| formula | symmetry | case | theory | result |
|---|---|---|---|---|
| zinc-blende InP | F-43m | +2% biaxial strain in the (001) plane, other dimensions held | Vashishta (force field) | strain energy Es 9.453 meV per atom; ⟨σ∥⟩ (tension positive) 2.850 GPa |
| α-silicon nitride | - | +1% biaxial strain in (0001), no Poisson relaxation | PBEsol | strain energy Es 3.390 meV per atom; ⟨σ∥⟩ (tension positive) 5.311 GPa |
| tetragonal LiBiS2 | P4/mmm | ε_biax = +2.25% in the (001) plane | PBEsol | strain energy Es 9.960 meV per atom; ⟨σ∥⟩ (tension positive) 3.151 GPa |
| Sb2SeTe2 | - | freestanding sheet, uniaxially strained by +1.5% along a shortest lattice vector, transverse dimensions unchanged | r2SCAN | strain energy Es 1.367 meV per atom; uniaxial membrane stress (negative in compression) 0.983 N/m |